Simulation summary

DFT-r2SCAN run on Pd2Au7CuSn6 in Pm, Ag substituting for Au (site 5 of 7), 14.3% Ag (remark: doubtful: the cells may differ in a second way, such as a distortion that only some of them made, so their differences needn't come from the stated change) finished: density of states within about 0.4 eV of the Fermi level = 0.349 states/eV per atom